Calculated properties

PbMg2ZrO6(0001) surface (R-3) by r²SCAN => surface energy σ 1.08 J m⁻²
SnGe4(100) surface (I4_1/a) by r²SCAN+rVV10 => surface energy σ 1.20 J m⁻²
La2RuAl3(10-10) surface (P6_3/mmc) by r²SCAN => surface energy σ 1.09 J m⁻²
skutterudite Co2Ge3S3(10-11) surface, spin polarization neglected by r²SCAN (remark: may be polar) => surface energy σ 1.04 J m⁻²
VRe2(110) surface (I4/mmm) by r²SCAN => surface energy σ 3.36 J m⁻²
gadolinium hafnate (Gd2Hf2O7) (Fd-3m), (111) face by r²SCAN (remark: may be polar) => surface energy σ 1.62 J m⁻²
TaCoNi2 (Cmcm), (001) surface by r²SCAN => surface energy σ 2.57 J m⁻²
BiW2Se3SBr2Cl(113) surface (C2) by r²SCAN (remark: may be polar) => surface energy σ 0.36 J m⁻²
GeAs (C2/m), (101) surface by r²SCAN (remark: may be polar) => surface energy σ 0.13 J m⁻²
Tl2InAlP4 (I-4), (102) surface by r²SCAN+rVV10 => surface energy σ 0.80 J m⁻²
Ca3LaO4 (Pm-3m), (310) surface by r²SCAN => surface energy σ 0.82 J m⁻²
Ti2FeAl3(21-31) surface (R-3m) by r²SCAN => surface energy σ 1.91 J m⁻²